Calculated properties

| compound | symmetry | system | functional | remark | result |
|---|---|---|---|---|---|
| TlDyTe4 | P4/nbm, tetragonal | - | DFT-HSE06 | 4f levels left out | calculated smallest valence-to-conduction band separation at the same k-point 1.60 eV |
| H2Si2CO3 | P2_1, monoclinic | - | DFT-HSE06 | - | calculated band gap 7.5 eV |
| LiY2Ir3 | P63/mmc | - | DFT-r2SCAN | - | D_calc 12.11 g/cc; E_coh per atom 5.88 eV per atom; Fermi-level density of states 0.643 per eV per atom |
| CuFeO(SO4) | C2/c | - | r2SCAN+U | - | formation energy -1.4 eV per atom |
| Cs2MnF5 | Cmc21 | - | PBE+U | - | D_calc 3.66 g/cc |
| Rb2MnOsH6 | P-3m1 | - | r2SCAN with spin-orbit coupling in second variation | - | μ_orb of the most magnetic atom (r2SCAN) 0.025 μB |
| CsK3Te | Pm-3m, cubic | - | r2SCAN+rVV10 | - | net spin moment 0.0 Bohr magnetons per atom |
| NbBe4B | P-6m2 | - | DFT-r2SCAN | - | net spin moment 0.0 Bohr magnetons per atom |
| Sc2PdTe | Fm-3m, cubic | - | DFT-PBE | - | net spin moment 0.4 Bohr magnetons per atom |
| wurtz-kesterite Li2ZnGeSe4 | - | - | DFT-r2SCAN | - | formation energy -0.9 eV per atom |
| GdSeI | Pmmn, orthorhombic | - | r2SCAN+D3 | - | D_calc 5.56 g/cc; decomposition energy ΔE_d (compound minus competing phases) 9 meV/atom |
| Tl6GeI10 | P-31c, trigonal | - | DFT-HSE06 | - | calculated smallest valence-to-conduction band separation at the same k-point 1.63 eV |
| CsCoFeO4 | I-4, tetragonal | - | r2SCAN+rVV10 | - | D_calc 3.84 g/cc; decomposition energy ΔE_d (compound minus competing phases) 65 meV/atom; E_coh per atom 4.69 eV per atom |
| Ti2In | I4/mmm | - | DFT-r2SCAN | - | D_calc 6.21 g/cc; decomposition energy ΔE_d (compound minus competing phases) 8 meV/atom; E_coh per atom 4.13 eV per atom; Fermi-level density of states 0.60 per eV per atom |
| BaCuO2I | Cmcm | - | DFT-HSE06 | - | formation energy -1.5 eV per atom |
| RhSb3 | Im-3, cubic | - | DFT-HSE06 | - | calculated smallest valence-to-conduction band separation at the same k-point 0.13 eV |
| La3FeO | Pm-3m, cubic | - | DFT-r2SCAN | - | net spin moment 0.0 Bohr magnetons per atom |
| CdZn(OH)4 | P2_1, monoclinic | nonmagnetic calculation | r2SCAN+D4 | - | D_calc 4.58 g/cc |
| NbMoO5Cl | Pm, monoclinic | - | r2SCAN+rVV10 | - | E_exfol 12.8 meV/Å^2; E_vac − E_CBM of the isolated layer 6.34 eV |
| Na3Sc2V3O12 garnet | - | - | DFT-r2SCAN | - | calculated band gap 3.6 eV |
| Lu3YN4 | P4/mmm, tetragonal | - | DFT-r2SCAN | - | formation energy -2.0 eV per atom |
| ZnFeO2 | Fdd2, orthorhombic | - | r2SCAN+U | - | D_calc 5.25 g/cc; decomposition energy ΔE_d (compound minus competing phases) 54 meV/atom |
| YbCuGe | P6_3/mmc, hexagonal | - | the free ion's multiplets | - | 300 K effective moment of the f-block ion in the free-ion limit 4.5 μB |
| Rb2Lu3AsS4 | R-3m | - | DFT-r2SCAN | - | D_calc 5.84 g/cc; decomposition energy ΔE_d (compound minus competing phases) 4 meV/atom; E_coh per atom 4.94 eV per atom |